Within DFT (PBEsol), rhombohedral RbMgP3O6 (R3) is found to have a Debye temperature (elastic) of 364.4 K.
orthorhombic VW3 (Immm) was studied in MACE-MPA-0 (machine-learned potential), where its Debye temperature (elastic) equals 366.9 K.
In3AlNSb3 (Amm2) was studied in PET-MAD-S 1.6 (machine-learned potential), where its Debye temperature (elastic) equals 210.1 K.
Within DFT (PBEsol), Ni2CuGa (I-4m2) is found to have a Debye temperature (elastic) of 392.7 K.
Within DFT (PBEsol), Na2SnCd2Te4 (C2/m) is found to have a Debye temperature (elastic) of 122.3 K.
Within DFT (PBEsol), orthorhombic WInO4 (Cmmm) is found to have a Debye temperature (elastic) of 451.1 K.
monoclinic In2S3 (C2/m) was studied in DFT (r2SCAN), where its Debye temperature (elastic) equals 296.4 K.
hexagonal TaCu (P-6m2) was studied in DFT (PBEsol), where its Debye temperature (elastic) equals 276.9 K.
Within DFT (PBEsol), rhombohedral Y2SbTe (R3m) is found to have a Debye temperature (elastic) of 258.4 K.
tetragonal ZnPtNi2N (P4/mmm) was studied in DFT (r2SCAN), where its Debye temperature (elastic) equals 349.3 K.
hcp Mn (P63/mmc) was studied in DFT (r2SCAN), where its Debye temperature (elastic) equals 539.8 K. In the lab, Mn (I-43m) shows a Debye temperature of 420 K.
Within HSE12s, orthorhombic VAl2 (Cmmm) is found to have a Debye temperature (elastic) of 608.4 K.
orthorhombic NbMo5PtCu (Pmm2) was studied in DFT (PBEsol), where its Debye temperature (elastic) equals 396.6 K.
Within GAM, tetragonal Al5P2AsSb2 (I-4m2) is found to have a Debye temperature (elastic) of 384.4 K.
Within DFT (PBEsol), orthorhombic ZrCuAl2 (Cmcm) is found to have a Debye temperature (elastic) of 424.8 K.
NaAlTe2 (P-3m1) was studied in BEEF-vdW, where its Debye temperature (elastic) equals 228.9 K.